Simulation summary

r²SCAN+rVV10 gives C14H20FNOS (P21) a C 2p PDOS per atom integrated over occupied states of 2.9, a carbon 2p band centre (filled states only, valence band top at zero) of -4.85 eV, a H 1s PDOS per atom integrated over occupied states of 0.7, a hydrogen 1s band centre (filled states only, valence band top at zero) of -5.06 eV, an O 2p PDOS per atom integrated over occupied states of 4.8 and an oxygen 2p band centre (filled states only, valence band top at zero) of -2.79 eV.

DFT (r2SCAN) gives Zr$_{2}$CoN (No. 63) a Zr 4d PDOS per atom integrated over occupied states of 2.8, a zirconium 4d band centre (filled states only, Fermi level at zero) of -2.95 eV, a Co 3d PDOS per atom integrated over occupied states of 7.9, a cobalt 3d band centre (filled states only, Fermi level at zero) of -2.32 eV, a N 2p PDOS per atom integrated over occupied states of 4.1 and a nitrogen 2p band centre (filled states only, Fermi level at zero) of -5.06 eV.

DFT (r2SCAN) gives Ti4Mo2Ga3C3 (C2/c) a Ti 3d PDOS per atom integrated over occupied states of 2.8, a titanium 3d band centre (filled states only, Fermi level at zero) of -2.66 eV, a Mo 4d PDOS per atom integrated over occupied states of 5.1, a molybdenum 4d band centre (filled states only, Fermi level at zero) of -3.40 eV, a Ga 4s PDOS per atom integrated over occupied states of 1.2 and a gallium 4s band centre (filled states only, Fermi level at zero) of -6.39 eV.

r²SCAN+rVV10 predicts that LiPbPaS$_{4}$ (No. 74) has a Pb 6s PDOS per atom integrated over occupied states of 1.9, a lead 6s band centre (filled states only, valence band top at zero) of -6.13 eV, a Pb 6p PDOS per atom integrated over occupied states of 1.5, a Pa 6d PDOS per atom integrated over occupied states of 2.7, a Pa 5f PDOS per atom integrated over occupied states of 1.6 and a protactinium 5f band centre (filled states only, valence band top at zero) of -1.54 eV.

DFT (r2SCAN) gives Ca$_{2}$MgAu$_{3}$ (No. 164) an Au 5d PDOS per atom integrated over occupied states of 9.8 and a gold 5d band centre (filled states only, Fermi level at zero) of -4.74 eV.

r²SCAN+rVV10 predicts that C$_{14}$H$_{18}$BrClN$_{2}$ (No. 2) has a Br 4p PDOS per atom integrated over occupied states of 5.0, a bromine 4p band centre (filled states only, valence band top at zero) of -2.86 eV, a Cl 3p PDOS per atom integrated over occupied states of 5.7 and a chlorine 3p band centre (filled states only, valence band top at zero) of -1.13 eV.

DFT (r2SCAN) gives Zn$_{4}$MnSe$_{5}$ (No. 160) a Zn 3d PDOS per atom integrated over occupied states of 10, a zinc 3d band centre (filled states only, valence band top at zero) of -6.47 eV, a Mn 3d PDOS per atom integrated over occupied states of 5.3, a manganese 3d band centre (filled states only, valence band top at zero) of -2.46 eV, a Se 4p PDOS per atom integrated over occupied states of 5.2 and a selenium 4p band centre (filled states only, valence band top at zero) of -2.54 eV.

r²SCAN+rVV10 predicts that Nb$_{2}$Po$_{4}$OCl$_{10}$ (No. 2) has a Cl 3p PDOS per atom integrated over occupied states of 5.4 and a chlorine 3p band centre (filled states only, valence band top at zero) of -2.76 eV.

DFT (r2SCAN) gives LaGa$_{4}$ (No. 74) a Ga 4p PDOS per atom integrated over occupied states of 1.8 and a gallium 4p band centre (filled states only, Fermi level at zero) of -3.35 eV.

DFT (r2SCAN) gives ordered Ta$_{0.5}$Nb$_{1.5}$Ni (No. 42) a Ta 5d PDOS per atom integrated over occupied states of 4.0, a tantalum 5d band centre (filled states only, Fermi level at zero) of -2.16 eV, a Nb 4d PDOS per atom integrated over occupied states of 4.3, a niobium 4d band centre (filled states only, Fermi level at zero) of -2.13 eV, a Ni 3d PDOS per atom integrated over occupied states of 8.7 and a nickel 3d band centre (filled states only, Fermi level at zero) of -2.77 eV.

DFT (r2SCAN) gives Li2PbUO6 (R3) a Pb 6s PDOS per atom integrated over occupied states of 1.0, a lead 6s band centre (filled states only, valence band top at zero) of -6.83 eV, a Pb 6p PDOS per atom integrated over occupied states of 0.9, a lead 6p band centre (filled states only, valence band top at zero) of -3.58 eV, a U 6d PDOS per atom integrated over occupied states of 1.7 and a uranium 6d band centre (filled states only, valence band top at zero) of -3.17 eV.

DFT (r2SCAN) gives PdLaBa<sub>2</sub>O<sub>6</sub> (Fm-3m) a Ba 5p PDOS per atom integrated over occupied states of 5.9, a barium 5p band centre (filled states only, Fermi level at zero) of -11.14 eV, a La 5d PDOS per atom integrated over occupied states of 1.5, a lanthanum 5d band centre (filled states only, Fermi level at zero) of -2.48 eV, a La 4f PDOS per atom integrated over occupied states of 0.3 and a lanthanum 4f band centre (filled states only, Fermi level at zero) of -1.39 eV.